DFT results

orthorhombic Nb₂V₃B₆ (Cmmm)
functional: DFT-r2SCAN
unscreened plasma energy of free electrons: 4.28 eV
least unscreened plasma energy over polarisations: 3.86 eV
lowest plasmon: 23.04 eV
sunlight absorbed by an opaque piece: 43 %
daylight through a 10 nm film: 22 %
width of hyperbolic range: 0.00 eV

monoclinic Tl₂SrCeS₄ (P2/m)
functional: r2SCAN+rVV10
electron density of states mass: 14 m_e
effective density of conduction states at 300 K: 1.3e+21 per cm³
distance to the next conduction band: 0.00 eV
hole mass: 0.68 m_e
hole density of states mass: 0.77 m_e
effective density of valence states at 300 K: 1.7e+19 per cm³